Computed values

Q: What does optB88-vdW give for GaAlO2Cl2 (Pmm2, #25)?
A: The electron band mass is 0.42 m₀.

Task: estimate the r²SCAN result for NbRh2Al3 (P4/mmm) (+2% biaxial strain in the (001) plane).
Answer: volume per atom 14.6 A^3/atom

Q: What does r2SCAN+rVV10 give for W2SSe3 (P-3m1)?
A: The calculated band gap is 0.00 eV.

Task: estimate the DFT-LDA result for TiAl3-type InPd3 (+2% biaxial strain in the (110) plane).
Answer: calculated band gap 0.00 eV

Q: What does r²SCAN give for RhPbF6 (R-3, #148) (remark: without LO-TO splitting)?
A: The highest optical phonon frequency at Γ is 553 cm-1.

Q: What does r²SCAN give for AgPN2 (I-42d, #122) (at 8 GPa)?
A: The lowest optical phonon frequency at Γ (imaginary shown as negative) is 103.6 cm-1, the direction-averaged optical dielectric constant is 5.495, the long-wavelength refractive index n∞ averaged over polarisation directions is 2.344 and the double refraction (ne − no) is -0.060.

Task: estimate the SevenNet-l3i5 (machine-learned potential) result for NaAgTe (P63/mmc).
Answer: volume per atom 27.0 A^3/atom

Q: What does MGGAC give for AuSbSe2 (R-3m, #166)?
A: The calculated min. direct gap is 1.891 eV.

Task: estimate the r²SCAN result for GaAl3N3P (Cm, #8).
Answer: electron band mass 0.28 m₀

Q: What does HSE03 give for Zn3CdSeTe3 (Amm2, #38)?
A: The volume per atom is 29.0 A^3/atom.

Task: estimate the MACE-MPA-0 (machine-learned potential) result for PbCa3O5 (P-43m, #215) (remark: without LO-TO splitting).
Answer: highest optical phonon frequency at Γ 534 cm-1

Q: What does EV93 give for InAl3AsSb3 (Cm, #8)?
A: The directionally averaged hole effective mass (harmonic mean) is 0.188 m₀.

Task: estimate the PET-MAD-S 1.6 (machine-learned potential) result for Cd4ZnSTe4 (R3m) (-0.5% biaxial strain in the (11-20) plane).
Answer: ΔE vs. the undeformed cell 0.406 meV per atom and average in-plane normal stress (+ tensile, − compressive) -0.382 GPa

Q: What does r²SCAN give for Al3Ni2Co (P-3m1, #164)?
A: The ρ(300 K) is 9.3 uOhm cm.

Task: estimate the GGA-PBEsol result for Al2Te3 (I4_1md, #109).
Answer: volume per atom 34.6 A^3/atom

Q: What does WC give for CrB-type AlHf?
A: The density of states within about 0.2 eV of the Fermi energy is 0.576 states/eV per atom and the mean carrier speed at the Fermi energy is 4.672 10⁵ m/s.